DFT results

compound  symmetry  case  theory  remark  result
amorphous In-Ga-O with In:Ga = 1:1  -  Ga atom (bonded to 5 O; to 4 O without the defect; 3.51 Å from the defect) at an O vacancy (charge 0; the missing O was bonded to 1 In and 2 Ga; nearest metals In at 1.3 Å, Ga at 1.6 Å, In at 3.5 Å, Ga at 3.5 Å and Ga at 3.5 Å)  HSE06 on r2SCAN geometries  such values missed their lab check; a learned potential made the glass; includes a lasting rearrangement of the glass  quadrupole coupling C_Q of ⁷¹Ga -20.9 MHz
TaSi$_{2}$ (tantalum disilicide)  #180  cleavage along the (0001) plane, C40-type structure, split across a 2.19 Å interlayer gap, exposing tantalum and silicon on each face  DFT (r2SCAN)  -  density of broken bonds 30.4 per nm²; longitudinal elastic stiffness along the plane's normal 483 GPa
ordered Hf$_{0.5}$Zr$_{0.5}$O$_{2}$  #7  point defect S$_{\mathrm{O}}$, polar orthorhombic phase, Hf and Zr in alternate (001) planes, charge -1, spin 1/2, on the O site with 1 Hf and 2 Zr at a mean 2.11 Å, about C1 symmetry, nucleus: Zr with 6 O at 2.10 to 2.38 Å and 1 S at 2.37 Å, with the most spin  DD-PBE0 on HSE06 geometries  hardly checked against measurements for such a metal; the orbital term is left out, and may be large; the isotropic part lacks core polarization  axial ⁹¹Zr hyperfine coupling b (A∥ = a + 2b) 11.0 MHz
polar o-phase (Pca21) Hf$_{0.5}$Zr$_{0.5}$O$_{2}$ (001) film with 6 layers of metal ions and vacuum on both sides  -  polarization along c, alternating Hf and Zr planes, 1×2 surface cell, 2 × (OH⁻ on +P, H⁺ on −P), 2 Ga on Hf sites and 1 O vacancy per 53 Å² cell, dopants in the surface cation layer on the −P side  LDA on r2SCAN+rVV10 geometries  not checked against measurements; includes a lasting rearrangement of the host; sensitive to the arrangement of H  change on doping in the vacuum-level step (polarization's positive face minus polarization's negative face) 0.02 eV
ordered Mg$_{0.125}$Zn$_{0.875}$Se  #216  point defect Mn$_{\mathrm{Mg}}$, ordered phase of the alloy  r2SCAN with HSE06 band edges  a further charge may be stable; this method missed its lab check  only stable charge 0.00 e
amorphous In-Zn oxide (In:Zn = 2:1)  -  In atom (bonded to 6 O; 3.11 Å from the defect) at interstitial H (charge -1; as H on metal; nearest metals In at 1.9 Å, In at 1.9 Å, In at 2.5 Å, In at 3.1 Å and In at 3.4 Å)  DFT (r2SCAN)  not checked against measurements; a learned potential made the glass; the structure isn't a minimum in HSE06; usually not the lowest form at this charge; includes a lasting rearrangement of the glass; without the cell's charged background, about 0.2 eV higher per unit of positive charge; with the core hole its sign may differ  initial-state In 1s binding-energy shift (relative to its element's mean in the defect-free film) -0.15 eV; initial-state In 1s binding-energy shift (relative to the same atom without the defect) 0.07 eV
otherwise H-covered Si(110)  -  those unreacted Si-H bonds that were held in place (7 per cell) around the step SiH2Cl2(g) → SiH2Cl* + Cl* (at two bonded surface atoms (bare Ge and bare Ge)), 1.3 nm² cell  finite-field PBEsol  not checked against measurements; each bond is taken as a local mode  summed infrared intensity of their stretches (before the step, field normal to the surface) 48 km/mol
amorphous In-Zn-O with In:Zn = 1:5  -  Zn atom (neighbours O at 1.90, 1.97, 2.01 and 2.15 Å; nearest metal Zn at 2.70 Å; 2.72 Å from the defect) at an O vacancy (charge +2; the missing O was bonded to 4 Zn; nearest metals Zn at 1.7 Å, Zn at 2.4 Å, Zn at 2.7 Å, Zn at 2.9 Å and In at 3.1 Å)  HSE06 ΔSCF on r2SCAN geometries  not checked against measurements; a learned potential made the glass; includes a lasting rearrangement of the glass; without the cell's charged background, about 0.2 eV higher per unit of positive charge  core-level Zn 2p binding-energy shift (relative to its element's mean in the defect-free film) 0.73 eV
the aqueous cleavage of the Si-Si bond of SiH2F-SiH3 (a cluster model of silicon) by OH⁻  -  3 further explicit waters, etchant at 1 mol/L, associative path  B3LYP-D4/C-PCM  this method missed its lab check; rough, as its top isn't a saddle  Gibbs energy rise at 25 °C (between the two points that set ωB97M-V's barrier) 33.8 kJ/mol
AlN (0001) face bearing H$_{2}$O on one in four first-layer Al atoms and OH on all the others, once it has adsorbed 4.0 HCl/nm²  -  removal of one surface atom as AlCl3(g), cell area 1.00 nm²  r2SCAN+rVV10  not checked against measurements; a rebuilt layer, which a real surface needn't reach; an upper bound; the polar slab has an unscreened field; the starting surface has a lower form  removal energy (at the easiest site found, with any ligands taken from the surface) 3.96 eV
amorphous SiBCN with 8% H (modelled as Si28B24N54C8H10)  -  reaction B-N + HBr → B-Br + H-N of one molecule with one B-N bond, at one 1.46 Å bond picked for a low transition state, with the attacked B bonded to 2 N and 1 C, and the leaving N to 1 B and 2 Si at angles of 109° and 114° to the bond  r2SCAN+rVV10  the glass is a bond-switching model; this glass's gap and easiest reactions may be those of defects  calculated gap of the cell at Γ (before the molecule comes) 2.67 eV
reaction [Ag(NO$_{3}$)(H$_{2}$O)$_{3}$] + NO$_{3}$⁻ ⇌ [Ag(NO$_{3}$)$_{2}$(H$_{2}$O)$_{2}$]⁻ + H$_{2}$O in aqueous solution  -  ligand, in any protonation state: nitrate  PBE0-D3(BJ)/SMD//B3LYP-D4 with no outer waters  the same calculation in ωB97M-V/SMD missed its lab check; the method's mean absolute error on like measurements is 10.0 log units  log10 of the binding constant at 25 °C -0.7
the reaction RuH(PF3)3* → Ru(PF3)3* + H* on Al/Ru-terminated RuAl(110)  -  -  RPBE//rev-vdW-DF2  this method puts whole depositions too far uphill  reaction energy (each species adsorbed separately) -0.15 eV
hexagonal boron nitride  -  N$_{\mathrm{B}}$-B$_{\mathrm{N}}$, at the measured lattice, charge -1, spin 1/2, about C1 symmetry, nucleus: N with 3 B at 1.43 to 1.47 Å, 2.6 Å from the atom with the most spin  DD-PBE0 on HSE06 geometries  this charge is never the stable one  isotropic ¹⁴N hyperfine coupling a -3.87 MHz; axial ¹⁴N hyperfine coupling b (A∥ = a + 2b) -0.46 MHz; quadrupole coupling eQVzz/h of ¹⁴N -0.80 MHz; net spin on the atom (in its Voronoi cell) 0.000 electrons
O at a subsurface interstitial site of the Si/Ti-terminated TiSi(210) surface  -  axes b < c < a, the most weakly bound atom of an adsorbed layer of 5.1 O atoms/nm² (5 per cell), with the others left on the surface, most stable site up to 2.15 Å deep  RPBE on rescaled rev-vdW-DF2 geometries  the same calculation in rev-vdW-DF2 missed its lab check on pure metals  energy relative to O on the surface 1.42 eV
ZnSe (zinc monoselenide)  -  V$_{\mathrm{Zn}}$-In$_{\mathrm{Zn}}$, charge -1, atom: Se with 3 Zn at 2.38 to 2.39 Å, 2.3 Å from the defect  PBEsol ΔSCF on r2SCAN geometries  such values missed their lab check, which had only other elements  core-level Se 3d binding-energy shift (relative to the perfect crystal) -1.00 eV